| crystal | symmetry | method | result |
|---|---|---|---|
| Li4CoCr3O8 | P2/m, no. 10 | r2SCAN+U shifted to the HSE06 gap | long-wavelength refractive index 2.07; high-frequency dielectric constant ε_∞ 4.28; index of refraction at 589 nm 2.12; long-wavelength Δn 0.163; birefringence at 589 nm 0.184; constringence 27 |
| BaHgSnS4 | Ama2, no. 40 | r2SCAN+rVV10 | hydrostatic pressure coefficient of the energy gap 22.8 meV/GPa; calculated derivative of the band gap with respect to ln V -0.82 eV; calculated slope of the minimum direct gap vs. ln(V/V_0) -0.99 eV; bulk modulus (K) 35.8 GPa |
| Ba2RhAu | Amm2, no. 38 | DFT-r2SCAN | density of states at the Fermi level with spin-orbit coupling 0.21 per eV per atom |
| PaTcIn | C2/m, no. 12 | DFT-r2SCAN | maximum ρλ over the transport axes 33.9 ×10⁻¹⁶ Ω m² |